Calculated properties

crystal; space group; functional; ΔH_f [eV per atom]
Y2Ga3Al; #69; r2SCAN; -0.7